Simulation summary

compound & symmetry & system & theory & remark & E$_{ads}$ per H atom (vs. ½ H$_2$, negative = exothermic, ZPE excluded) [eV] \\
\hline
TiSi$_2$ (titanium disilicide) & Fddd, No. 70 & suspended (001)-oriented film, 2.98 nm in thickness,, a < b < c setting, 14 atomic planes, ordered H adatoms on the top face, coverage 5.1 nm⁻² & r2SCAN & not checked against measurements & -0.14 \\